Computed values

formula; space group; theory; result
Ce₂In; P6₃/mmc, #194; r2SCAN meta-GGA; "Bader partial charge averaged over Ce sites 0.85 e; Bader partial charge averaged over In sites -1.70 e"
Ge₂MgO₆Sn; C2/c, #15; r2SCAN meta-GGA; "Bader partial charge averaged over Mg sites 1.77 e; Bader partial charge averaged over Sn sites 1.46 e; Bader partial charge averaged over Ge sites 2.49 e; Bader partial charge averaged over O sites -1.37 e"
NbPdSn; P63/mmc; r2SCAN meta-GGA; "Bader partial charge averaged over Nb sites 0.92 e; Bader partial charge averaged over Pd sites -0.91 e; Bader partial charge averaged over Sn sites -0.01 e"
Cs2OsO2Cl4; I4/mmm; r2SCAN+rVV10; "Bader partial charge averaged over Cs sites 0.89 e; Bader partial charge averaged over Os sites 2.14 e; Bader partial charge averaged over O sites -0.82 e; Bader partial charge averaged over Cl sites -0.57 e"